{"formula": "reaction Ir(EtCp)(cod)* + O* → Ir(cyclo[CCH2CH2CHCHCH2CH2CH])(EtCp)* + OH* on Ir(111) precovered with 5.0 O per nm²", "case": "1.61 nm² cell, cod: 1,5-cyclooctadiene", "xc": "rev-vdW-DF2", "remark": "this method missed its lab check on clean surfaces' barriers; a lower path, on which other bonds change too, may exist; only an estimate, as no saddle converged; the clean surface's cell may differ in width", "transition-state destabilization relative to the clean surface, both energies referenced to the gas (positive = less stable) [eV]": 0.16}
{"formula": "the reaction Si3H8* → SiH3SiH2* + SiH3* on Ru/Si-terminated CsCl-type RuSi(110) precovered with 2.1 tmm per nm²", "case": "0.97 nm² cell, tmm: trimethylenemethane", "xc": "RPBE//rev-vdW-DF2", "remark": "the barrier may be far too high, as the path may not begin at the reactant's lowest pose; the layer rearranges into a higher form than its reference, and a lower one may exist; the clean surface was searched harder than the layer", "transition-state destabilization relative to the clean surface, both energies referenced to the gas (positive = less stable) [eV]": 1.28}
{"formula": "the reaction Rh(Me-amd)(CO)2* → Rh(CH3NC(CH3)NCH2)(CO)2* + H* on Rh(111) precovered with 11.4 Al per nm²", "case": "1.57 nm² cell, Me-amd: N,N'-dimethylacetamidinate", "xc": "optB88-vdW//rev-vdW-DF2", "remark": "the same calculation in rev-vdW-DF2 missed its lab check on clean surfaces' barriers; the layer has a lower arrangement that the search missed; the surface itself rearranges; the search may have missed a lower arrangement of the layer; it binds differently on the clean surface", "transition-state destabilization relative to the clean surface, both energies referenced to the gas (positive = less stable) [eV]": -0.08}
{"formula": "elementary step Ni(CO)₄* ⟶ Ni(CO)₃* + CO* on NiSi₂(111) (Si termination) precovered with 2.6 N(CH₃)₂/nm²", "case": "cell cross-section 1.15 nm^2", "xc": "optB88-vdW//rev-vdW-DF2", "remark": "the same calculation in rev-vdW-DF2 missed its lab check on clean surfaces' barriers; it binds differently on the clean surface", "transition-state destabilization relative to the clean surface, both energies referenced to the gas (positive = less stable) [eV]": 0.30}
{"formula": "CH₃OH* → CH₃* + OH* on CH₂CHCHCH₂-precovered Ru(0001) (2.0 CH₂CHCHCH₂/nm²)", "case": "cell cross-section 1.02 nm^2", "xc": "optB88-vdW//rev-vdW-DF2", "remark": "the same calculation in rev-vdW-DF2 missed its lab check on clean surfaces' barriers; a structure isn't fully relaxed; a lower path, on which other bonds change too, may exist; it binds differently on the clean surface", "transition-state destabilization relative to the clean surface, both energies referenced to the gas (positive = less stable) [eV]": -0.27}
{"formula": "reaction of adsorbed MoCl₅ with adsorbed B to give adsorbed MoCl₄ and adsorbed BCl on Mo(321) pre-covered with 16.2 B atoms per nm²", "case": "cell cross-section 1.11 nm^2", "xc": "optB88-vdW//rev-vdW-DF2", "remark": "the same calculation in rev-vdW-DF2 missed its lab check on clean surfaces' barriers; the search may have missed a lower arrangement of the layer; the clean surface was searched harder than the layer", "transition-state destabilization relative to the clean surface, both energies referenced to the gas (positive = less stable) [eV]": 2.44}
{"formula": "surface reaction TaI(a) → Ta(a) + I(a) over Si-terminated TaSi₂(10-12) precovered by Si at 15.7 per nm²", "case": "cell cross-section 1.53 nm^2", "xc": "optB88-vdW//rev-vdW-DF2", "remark": "the same calculation in rev-vdW-DF2 missed its lab check on clean surfaces' barriers; the surface itself rearranges; counts from the reactant's rearranged layer; the top may be too high, as its layer is in a higher form than the reactant's; the layer is metastable", "transition-state destabilization relative to the clean surface, both energies referenced to the gas (positive = less stable) [eV]": -0.86}
{"formula": "reaction Ti(C6H6)2* → Ti(cyclo[CCHCHCHCHCH])(C6H6)* + H* on Si-terminated C54-TiSi2(111) precovered with 8.8 Cl per nm²", "case": "cell cross-section 1.82 nm^2", "xc": "optB88-vdW//rev-vdW-DF2", "remark": "the same calculation in rev-vdW-DF2 missed its lab check on clean surfaces' barriers; the layer has a lower arrangement that the search missed; the barrier may be far too high, as the path may not begin at the reactant's lowest pose; the surface itself rearranges; the layer rearranges into a higher form than its reference, and a lower one may exist; may include a further rebuilding of the surface; only an estimate, as no saddle converged; it binds differently on the clean surface", "transition-state destabilization relative to the clean surface, both energies referenced to the gas (positive = less stable) [eV]": -0.12}